Calculated properties

With optB88-vdW//r2SCAN+rVV10, we obtain for tricarbonyl(trimethylenemethane)ruthenium adsorbed on a full inhibitor layer of 3-hexyne (bound by hexyne → C6H9* + ½ H2; 3.4 per nm²) on bare W(110) slab (1.48 nm² periodic slab model) (remark: not checked against measurements) a molecular E<sub>ads</sub>, negative for exothermic adsorption of -0.60 eV.

With HSE06 hybrid DFT, we obtain for a carbon–nitrogen defect pair (CO–NO) in m-zirconia (lowest formation energy configuration for each q) (remark: the supercell may bias an open shell's anisotropy; not checked against measurements) a lowest principal value of the defect elastic dipole, q = +2, Fermi energy at the valence-band maximum (expansion positive) of 1.4 eV, a second-largest principal value of the elastic dipole tensor P<sub>ij</sub> at q = +2 with the Fermi level at the valence band edge (positive sign for expansion) of 3.2 eV and a maximum eigenvalue of the elastic dipole tensor P<sub>ij</sub> for q = +2 and E<sub>F</sub> = E<sub>VBM</sub> (positive = expansive) of 7.7 eV.

With PBEsol on r2SCAN+rVV10 geometries, we obtain for B_Al at the 180° (10-10) domain wall in wurtzite AlN (zigzag IDB*, defect charge 0 e, 1 defect/93 Å² of domain wall) (remark: not checked against measurements) a domain-wall binding energy of the defect (positive = bound) of 0.140 eV and an absolute energy difference between the two domains of 0.000 eV.

With r2SCAN+SOC, we obtain for LaCu<sub>2</sub> intermetallic (No. 191) (structure optimized with r2SCAN) an a-axis ρ₀λ figure of merit in the constant-mean-free-path approximation of 10.0 ×10⁻¹⁶ Ω m², a ρ₀λ product along c (constant mean free path approximation) of 15.6 ×10⁻¹⁶ Ω m² and a ρλ (constant λ, from direction-averaged σ) of 11.4 ×10⁻¹⁶ Ω m².

With ωB97M-V//ωB97X-D3(BJ), we obtain for the reaction SiH<sub>2</sub>F(g) → SiHF(g) + H(g) (remark: not checked against measurements) a bond dissociation energy at 0 K of 2.31 eV.

With DD-PBE0 on HSE06 geometries, we obtain for an aluminum–oxygen divacancy (VAl–VO) in theta-alumina (charge 0, spin 1/2, on the Al site with 4 O at a mean 1.77 Å and the O site with 3 Al at a mean 1.83 Å, about Cs symmetry, nucleus: O with 2 Al at 1.89 Å, with the most spin) an isotropic hyperfine parameter a for ¹⁷O of -55.1 MHz, an anisotropic ¹⁷O hyperfine coupling constant b (A∥ = a + 2b) of -135 MHz, a ¹⁷O quadrupolar coupling constant C<sub>Q</sub> of -15.7 MHz and a spin density integrated over the atom's Voronoi cell of 0.919 electrons.

With LAK, we obtain for Rb2Au3 (Immm) (r2SCAN structure, axes a < b < c) an average Fermi velocity of 10.2 ×10⁵ m/s.

Calculations on SiCl<sub>2</sub>SiCl<sub>3</sub> adsorbed on the (111) face of NiSi terminated by both nickel and silicon and already bearing 2.6 silicon adatoms per square nanometer (periodic surface cell of 1.16 square nanometres) with rev-vdW-DF2 (remark: this method missed its lab check on clean surfaces) yield a formation energy E<sub>f</sub> with respect to gaseous HCl, SiH<sub>4</sub> and H<sub>2</sub> of -4.98 eV and a ΔΔE_ads vs. clean surface (positive = weaker binding) of 0.35 eV.

With optB88-vdW//rev-vdW-DF2, we obtain for the reaction of adsorbed MoF<sub>5</sub> with adsorbed H to form adsorbed MoF<sub>4</sub> and adsorbed HF on the Si-terminated (112) surface of MoSi<sub>2</sub> in the tetragonal structure (remark: the same calculation in rev-vdW-DF2 missed its lab check; only an estimate, as no saddle converged; further bonds break past the saddle) an E<sub>act</sub> vs. separately adsorbed reactants of 1.71 eV.

With LAK with a full core hole on r2SCAN geometries, we obtain for an O atom (neighbours Ga at 1.85 Å (which has 3 O), Zn at 1.94 Å (4 O), In at 2.12 Å (6 O); 2.89 Å from the defect) at an O vacancy (charge 0; the missing O was bonded to 1 In, 1 Ga and 1 Zn; nearest metals Ga at 1.6 Å, In at 1.8 Å, Zn at 1.9 Å, Zn at 3.1 Å and Zn at 3.1 Å) in low-density amorphous InGaZnO<sub>4</sub> (5.53 g/cm³) (1 eV line broadening, absolute energy scale set by the measured peak of ZnO) (remark: not checked against measurements; a learned potential made the glass; includes a lasting rearrangement of the glass) an O K-edge XANES peak height (absolute cross section, peak 1 of 4) of 0.74 Mb, an O K-edge absorption cross section at the 2nd of 4 peaks of 0.84 Mb, an O K-edge XAS peak height (absolute cross section, 3rd of 4 peaks) of 0.67 Mb and a σ<sub>abs</sub> at the 4th of 4 O K-edge maxima of 0.38 Mb.

Calculations on Ti-decorated Σ5 (210)[001] symmetric tilt GB in face-centred cubic Rh (replacing Rh, 3.1 solute atoms per nm²) with LAK + Landauer transport (remark: the same calculation in r2SCAN missed its lab check on pure metals' clean boundaries; may not be converged) yield a change in specific resistance relative to the clean grain boundary of 0.166 fΩ m², a specific resistance of 0.467 fΩ m², a R̄ of 52.6 % and an areal Landauer conductance of 1.125 ×10¹⁵ S/m².

With RPA+rSE@PBEsol//r2SCAN+rVV10, we obtain for pyridine adsorbed on β-Si3N4(0001) with 6.0 OH and 6.0 NH per nm² (non-dissociative adsorption, θ = 0.67 nm⁻²) (remark: not checked against measurements; the surface is metastable, as it has a lower form) an E<sub>slab</sub>+ads − E<sub>slab</sub> − E<sub>ads</sub>,free of -0.72 eV.

With ωB97M-V//ωB97X-D3(BJ), we obtain for the loss of I⁻ from CBr<sub>2</sub>I on gas-phase electron attachment to leave neutral CBr<sub>2</sub> (remark: not checked against measurements) a minimum energy thermochemically required for the reaction at 0 K of -1.28 eV.

Calculations on F<sub>2</sub>/Ir(111), clean surface (coverage 0.98 per nm², reacted: split into 2 × F (on Ir), 1 F-F bond opened) with RPBE yield a shortest F(adsorbate)-Ir(surface) bond length of 1.96 Å.

With PBEsol on r2SCAN+rVV10 geometries, we obtain for a shorted capacitor of polar (Pca21) ZrO2 (111) between Ir(111) electrodes (6 cation planes thick, fcc Ir strained to fit the film, abrupt single-domain model, polarization counted from cubic fluorite) (remark: the same calculation in r2SCAN+rVV10 missed its lab check; includes any change in the interface's bonding) a change in electron barrier height on polarisation reversal (pointing away from the electrode minus towards it) of -0.18 eV.

With transition-state theory with Eckart tunneling on PBE0-D3(BJ)//ωB97X-D3(BJ), we obtain for the exchange reaction TiCl<sub>4</sub>(g) + SiH<sub>2</sub>Cl<sub>2</sub>(g) → TiHCl<sub>3</sub>(g) + SiHCl<sub>3</sub>(g) (remark: not checked against measurements; part of the path wasn't followed, so the barrier may be higher) a log10 of the bimolecular rate constant in cm³/(molecule·s) at 100 °C (high-pressure limit) of -28.5, a log10 of the bimolecular rate constant in cm³/(molecule·s) at 200 °C (high-pressure limit) of -25.6, a log10 of the bimolecular rate constant in cm³/(molecule·s) at 300 °C (high-pressure limit) of -23.7 and a log10 of the bimolecular rate constant in cm³/(molecule·s) at 400 °C (high-pressure limit) of -22.3.

Calculations on CHCC(ads) → CHC(ads) + C(ads) on Ru(10-11) with rev-vdW-DF2 (remark: this method missed its lab check) yield an E<sub>TS</sub> − E<sub>IS</sub>, with the adsorbed reactant as initial state of 0.91 eV.

Calculations on a two-atom system of uncharged Be and B in free space (lowest-energy state found, with respect to the isolated atoms) with scalar-relativistic MP2 (remark: not checked against measurements) yield a two-body interaction energy at 0.25 Å separation of 384.8 eV, a two-body interaction energy at 0.3 Å separation of 261.9 eV, a two-body interaction energy at 0.35 Å separation of 183.7 eV, a two-body interaction energy at 0.4 Å separation of 132.6 eV, a two-body interaction energy at 0.45 Å separation of 98.51 eV and a two-body interaction energy at 0.5 Å separation of 75.23 eV.

With transition-state theory on HSE06-D3(BJ)//r2SCAN+rVV10, we obtain for H2 adsorbed on a full inhibitor layer of butylphosphonic acid (bound by BuPO3H2 + OH* → PC4H10O3* + H2O; 3.3 per nm²) on amorphous HfO2 with 6.7 OH per nm² (1.19 nm² cell) (remark: r2SCAN+rVV10 missed its lab check on layers' densities and losses; one patch of a glass that a learned potential made) a log10(k<sub>des</sub>/s⁻¹) for molecular desorption at 150 °C of 11.8, a log10(k<sub>des</sub>/s⁻¹) for molecular desorption at 250 °C of 11.7, a log10(k<sub>des</sub>/s⁻¹) for molecular desorption at 350 °C of 11.6 and a log10(k<sub>des</sub>/s⁻¹) for molecular desorption at 450 °C of 11.5.

With rev-vdW-DF2, we obtain for molybdenum replacing one silicon atom in the topmost atomic plane of the cobalt/silicon-terminated (110) surface of CoSi<sub>2</sub> (Mo displaced from the lattice site after relaxation) (remark: this method missed its lab check on pure metals) a substitution energy of Mo for Si relative to bulk Mo and bulk Si of 1.40 eV and an energy of segregation from the corresponding site 3.8 Å deep to this site (negative if favorable) of 0.66 eV.

Calculations on the gas-phase dissociative ionization e⁻ + Zr(OMe)4 → Zr(OMe)3 + OCH3⁺ (rearranged) + 2 e⁻ with r2SCAN-D4//ωB97X-D3(BJ) (remark: not checked against measurements) yield a minimum energy thermochemically required for the reaction at 0 K of 12.04 eV.

Calculations on the dissociation of adsorbed C<sub>2</sub>H<sub>2</sub> into adsorbed CHC and H on Mo(321) with harmonic transition-state theory on r2SCAN+rVV10//rev-vdW-DF2 (remark: the same calculation in rev-vdW-DF2 missed its lab check on barriers) yield a log10 of the forward rate coefficient in s⁻¹ at 200 °C of 6.9, a log10 of the forward rate coefficient in s⁻¹ at 300 °C of 8.1, a log10 of the forward rate coefficient in s⁻¹ at 400 °C of 8.9, a lg(k<sub>rev</sub>/s⁻¹) at 300 °C, site-normalised, unit coverages of 3.6 and a log10 of the fraction of gas-phase collisions with the surface that lead to reaction at 300 °C of 0.0.

With DFT-LDA, we obtain for Gd-doped wurtzite GaN with Gd on 8.33% of cation sites (ε = -1% (biaxial), (0001) film, Ga<sub>44</sub>Gd<sub>4</sub>N<sub>48</sub> SQS supercell, collective wurtzite-to-wurtzite inversion via the layered-hexagonal geometry) (remark: the same calculation in r2SCAN+rVV10 missed its lab check; real films switch at far lower fields) an E<sub>c</sub> (intrinsic, max. path slope, forward) of 45.9 MV/cm and a backward intrinsic coercive field (maximum-slope estimate from the switching path) of 45.8 MV/cm.

With binary-encounter-Bethe (BEB) theory on Hartree-Fock orbitals with an ωB97M-V threshold, we obtain for gaseous W(CO)4(N2) (name: tetracarbonyl(dinitrogen)tungsten) (remark: not checked against measurements; its ionization threshold is unsure; Hartree-Fock's electronic state may differ from DFT's) an electron-impact ionization rate constant (Maxwellian EEDF, T<sub>e</sub> = 2 eV) of 1.1e-15 m³/s, an electron-impact ionization rate constant (Maxwellian EEDF, T<sub>e</sub> = 3 eV) of 6e-15 m³/s, an electron-impact ionization rate constant (Maxwellian EEDF, T<sub>e</sub> = 5 eV) of 2.8e-14 m³/s and an electron-impact ionization rate constant (Maxwellian EEDF, T<sub>e</sub> = 10 eV) of 1.3e-13 m³/s.